| crystal | space group | system | experiment | theory | result |
|---|---|---|---|---|---|
| MgSn2F6 | P21/c | - | - | r²SCAN | formation energy -2.9 eV/atom |
| NbFe2P2 | I4/mmm, #139 | - | - | r²SCAN | shear elastic modulus 110 GPa; E 287 GPa |
| V3Sn | Cmcm, #63 | no spin | V3Sn (cubic, Pm-3n): formation enthalpy = -66.9 kJ/mol (298 K) | r²SCAN | formation energy -0.1 eV/atom |
| Sc2RuSi | Fm-3m, #225 | - | - | GGA-PBE | D_calc 5.34 g/cm^3; formation energy with respect to competing phases 145 meV atom⁻¹; crystal binding energy relative to isolated atoms 5.48 eV/atom; D(EF) 0.48 per eV per atom |